When Si_In in F6GaIn (R-3, rhombohedral) (1 in 4) is calculated with HSE06, the calculated widest gap near the Fermi level is 6.385 eV and the calculated gap between filled and empty levels is 0.000 eV.
When neutral C_i in LaMgSn (P63/mmc, hexagonal) (36-atom cell, from the pure elements) is calculated with r²SCAN, the formation energy is 1.56 eV.